Calculated properties

When Ba4Sc3O10 (103) in I4/mmm, no. 139 (terminated by O over ScO and Ba) is calculated with r2SCAN, the work function is 4.49 eV.

We ran r²SCAN+rVV10 with HSE06 band edges on Br on Se's site in CsTeSe3 in P21/c (site 4e at 0.35 0.01 0.71, in the growth that favours it most) (remark: further charges may be stable) and found that its formation energy with Fermi level at valence band top (charge +1) is 0.75 eV and its formation energy with Fermi level at valence band top (charge -1) is 1.46 eV.

We ran r²SCAN+U+rVV10 on the (011) surface of C4H12N2O10P2V2 in P21/c (ending in O over H) and found that its moment within spheres of topmost atoms (V) is 0.69 μB.

When the neutral Sc vacancy in Sc2Cu2In in P4/mbm, no. 127 (Sc-rich conditions) is calculated with r2SCAN (remark: ends as Cu on Sc's site beside a vacancy of Cu), the unrelaxed formation energy is 3.08 eV and the change of net moment is 0.0 μB.

When a pair made of a F-for-O substitution and a Si-for-Hf substitution in ferroelectric orthorhombic HfO2 is calculated with HSE06 (remark: some electrons of F_O–Si_Hf(-2) may be the host's own), the binding energy (positive if they attract) (F_O(0) + Si_Hf(-2) → F_O–Si_Hf(-2)) is 1.10 eV.

We ran r2SCAN on CdBeO2 (110) in I-42d, no. 122 (terminated by O over CdBe, from the bulk band edges) and found that its ionization potential is 6.19 eV.

When the (100) surface of Bi2(SeO3)3 in P21/c (ending in O over Se, from the bulk band edges) is calculated with HSE06, the electron affinity is 2.61 eV.

When the (110) surface of HfRh3B in Pm-3m (ending in HfRhB over 2 Rh and, on the other side, ending in 2 Rh over HfRhB) is calculated with r2SCAN, the mean surface energy is 2.51 J/m² and the mean tensile surface stress averaged over directions is 2.1 N/m.

When a neutral Zn vacancy in Ti3Zn3N in Fd-3m (site 16c at 0 0 0, Zn-rich) is calculated with r2SCAN, the unrelaxed formation energy is 1.83 eV and the change of net moment is 2.8 μB.

When Ba2FeO3F (100) in P4/nmm, no. 129 (terminated by Ba2FeO3F over Ba2FeO3F) is calculated with r²SCAN+U, the surface energy is 0.86 J/m2.

When type-I clathrate Si (211) (terminated by a half layer of Si over a half layer of Si, a half layer of Si and Si, from the bulk band edges) is calculated with r2SCAN, the ionization potential is 5.67 eV. Experiment gives Si (phase not stated) an ionisation energy of 5.1 eV (photoemission threshold).

We ran r2SCAN on the (01-12) surface of MgB in R-3m (ending in Mg over B) and found that its work function is 3.66 eV.

We ran r2SCAN on the (101) surface of Co2O(PO4) in I41/amd, no. 141 (terminated by a half layer of Co over O) and found that its surface energy is 1.13 J/m2.

When S on the Hg site in HgBeS2 in Pna21, no. 33 is calculated with DD-RSH-CAM (remark: further charges may be stable), the transition level above valence band (+2/+1) is 0.30 eV, the transition level below conduction band (+2/+1) is 2.65 eV, the transition level above valence band (+1/0) is 0.88 eV, the transition level below conduction band (+1/0) is 2.06 eV, the transition level above valence band (0/-2) is 1.96 eV and the transition level below conduction band (0/-2) is 0.98 eV.

When HfAu (100) in P4/nmm, no. 129 (terminated by HfAu over HfAu) is calculated with r2SCAN, the outer atoms move out from slab middle (Hf) is -0.15 Å and the outer atoms move out from slab middle (Au) is -0.01 Å.

We ran r²SCAN with HSE06 band edges on interstitial O in weberite-type Y3TaO7 in C2221, no. 20 (remark: further charges may be stable) and found that its transition level above valence band (+2/0) is 0.84 eV, its transition level below conduction band (+2/0) is 4.31 eV, its transition level above valence band (0/-2) is 1.33 eV and its transition level below conduction band (0/-2) is 3.81 eV.